Calculated properties

MACE-MPA-0 (machine-learned potential) gives NaFe2S4 (space group P2/m) a lowest q = 0 optical phonon frequency ν_opt (minus sign if imaginary) of -104.1 cm^-1.
PBEsol gives cubic PbSrTiZrO6 (space group F-43m, no. 216) a lowest q = 0 optical phonon frequency ν_opt (minus sign if imaginary) of -140.3 cm^-1 and a one-third of the trace of the high-frequency dielectric tensor of 6.490.
GFN1-xTB (tight binding) predicts that hexagonal Ti (space group P6/mmm, no. 191) (+3% (10-10) biaxial strain, out-of-plane dimension fixed) has a lowest q = 0 optical phonon frequency ν_opt (minus sign if imaginary) of 31.05 cm^-1.
r²SCAN predicts that trigonal GaAlNP (space group P3m1, no. 156) (ε_biax = -0.8% in the (0001) plane) has a lowest q = 0 optical phonon frequency ν_opt (minus sign if imaginary) of 79.59 cm^-1.
MACE-MPA-0 (machine-learned potential) gives rhombohedral Li4TaCo3O8 (space group R-3m, no. 166) a lowest q = 0 optical phonon frequency ν_opt (minus sign if imaginary) of 96.83 cm^-1.
rVV10 predicts that trigonal GeBi2Sb2Te7 (space group P-3m1, no. 164) has a lowest q = 0 optical phonon frequency ν_opt (minus sign if imaginary) of -25.93 cm^-1.
r2SCAN+rVV10 predicts that tetragonal GeSnO2 (space group P4mm, no. 99) (at a pressure of 2 GPa) has a lowest q = 0 optical phonon frequency ν_opt (minus sign if imaginary) of 80.04 cm^-1.
PBEsol predicts that L12 Pt3Ag (ε_biax = +1% in the (110) plane) has a lowest q = 0 optical phonon frequency ν_opt (minus sign if imaginary) of 120.4 cm^-1.
LDA predicts that tetragonal AgIn (space group P4/mmm, no. 123) (ε_biax = +3.6% in the (001) plane) has a lowest q = 0 optical phonon frequency ν_opt (minus sign if imaginary) of 82.86 cm^-1.
r2SCAN+D3(BJ) gives wurtzite GaSb (space group P63mc) a lowest q = 0 optical phonon frequency ν_opt (minus sign if imaginary) of 41.22 cm^-1.
PBE gives tetragonal HfZrO4 (space group P-4m2, no. 115) (under +4.5% shear between [001] and [110]) a lowest q = 0 optical phonon frequency ν_opt (minus sign if imaginary) of 89.57 cm^-1.
MACE-MPA-0 (machine-learned potential) gives NaAg4Br5 (space group C2/m) a lowest q = 0 optical phonon frequency ν_opt (minus sign if imaginary) of 31.61 cm^-1.
PBE+D3 predicts that monoclinic InSe (ε_biax = +0.75% in the (010) plane) (remark: doubtful: it relaxed to a cell whose proportions differ from the given one's by over 8%) has a lowest q = 0 optical phonon frequency ν_opt (minus sign if imaginary) of 53.93 cm^-1.
PET-OMAD-S (machine-learned potential) predicts that cubic ScPb2SbS6 (space group Fm-3m, no. 225) has a lowest q = 0 optical phonon frequency ν_opt (minus sign if imaginary) of -169.4 cm^-1.
r2SCAN+D3(BJ) predicts that InS (space group R3m) has a lowest q = 0 optical phonon frequency ν_opt (minus sign if imaginary) of 47.63 cm^-1.
PBE gives rhombohedral LiScS2 (space group R-3m, no. 166) a lowest q = 0 optical phonon frequency ν_opt (minus sign if imaginary) of 181.3 cm^-1.
PET-OMat-S (machine-learned potential) gives a freestanding sheet of GeSnS2Se2 a lowest q = 0 optical phonon frequency ν_opt (minus sign if imaginary) of 70.00 cm^-1.
Measurements on unstrained CaTiO3 (Pnma) find an electronic permittivity of 6 (square of refractive index). Measurements on unstrained CaTiO3 (perovskite, Pnma) find a size of the birefringence of 0.017 (at 589 nm). Measurements on unstrained CaTiO3 (perovskite, optically isometric) find a refractive index of 2.38 (at 589 nm, stabilised by a few per cent calcium aluminate in solid solution). PBEsol gives cubic CaTiO3 (space group Pm-3m, no. 221) (cell parameters taken from SrTiO3) a lowest q = 0 optical phonon frequency ν_opt (minus sign if imaginary) of -160.9 cm^-1, a one-third of the trace of the high-frequency dielectric tensor of 6.393, a directionally averaged long-wavelength refractive index of 2.529 and a refractive index difference ne − no of 0.000.
r²SCAN predicts that rhombohedral In3GaAs4 (space group R3m, no. 160) (ε_biax = -0.8% in the (0001) plane) has a lowest q = 0 optical phonon frequency ν_opt (minus sign if imaginary) of 37.44 cm^-1.
MACE-MPA-0 (machine-learned potential) predicts that monoclinic ZnSnSi2O7 (space group C2, no. 5) has a lowest q = 0 optical phonon frequency ν_opt (minus sign if imaginary) of 20.90 cm^-1.
PBE predicts that cubic IrIn (space group Pm-3m, no. 221) (ε_biax = +3% in the (001) plane) has a lowest q = 0 optical phonon frequency ν_opt (minus sign if imaginary) of 136.8 cm^-1.
PET-OMAD-S (machine-learned potential) gives tetragonal Hf3Si5C8 (space group P-4, no. 81) a lowest q = 0 optical phonon frequency ν_opt (minus sign if imaginary) of 83.72 cm^-1.
PET-OMAD-S (machine-learned potential) gives Y3Sc2InP6 (space group P3m1) a lowest q = 0 optical phonon frequency ν_opt (minus sign if imaginary) of 54.91 cm^-1.
SevenNet-l3i5 (machine-learned potential) gives rhombohedral In4P2AsN (space group R3m, no. 160) a lowest q = 0 optical phonon frequency ν_opt (minus sign if imaginary) of 43.10 cm^-1.
optB88-vdW gives Sb2Te3 (space group R-3m) a lowest q = 0 optical phonon frequency ν_opt (minus sign if imaginary) of 46.60 cm^-1.
MACE-MPA-0 (machine-learned potential) gives Zr3N4 (space group I-43d) a lowest q = 0 optical phonon frequency ν_opt (minus sign if imaginary) of 70.84 cm^-1.
PET-OMAD-S (machine-learned potential) gives MoNbN2 (space group P-6m2) a lowest q = 0 optical phonon frequency ν_opt (minus sign if imaginary) of 175.8 cm^-1.
PBE predicts that trigonal Al3NP2 (space group P3m1, no. 156) has a lowest q = 0 optical phonon frequency ν_opt (minus sign if imaginary) of 93.04 cm^-1.
PET-OMAD-S (machine-learned potential) gives tetragonal Pt2NI (space group P-4m2, no. 115) (remark: doubtful: it relaxed to a cell whose proportions differ from the given one's by over 8%) a lowest q = 0 optical phonon frequency ν_opt (minus sign if imaginary) of 75.94 cm^-1.
PBE+D3(BJ) predicts that hexagonal Al2SeS (space group P-6m2, no. 187) (+2.4% (0001) biaxial strain, out-of-plane dimension fixed) has a lowest q = 0 optical phonon frequency ν_opt (minus sign if imaginary) of 24.77 cm^-1 and a one-third of the trace of the high-frequency dielectric tensor of 6.109.
PET-MAD-S 1.6 (machine-learned potential) gives rhombohedral CaHgCl3 (space group R3c, no. 161) a lowest q = 0 optical phonon frequency ν_opt (minus sign if imaginary) of -101.5 cm^-1.
PBEsol predicts that trigonal MgCdS2 (space group P3m1, no. 156) (cell parameters taken from MgCdSe2) has a lowest q = 0 optical phonon frequency ν_opt (minus sign if imaginary) of 31.26 cm^-1, a one-third of the trace of the high-frequency dielectric tensor of 5.168 and a directionally averaged long-wavelength refractive index of 2.273.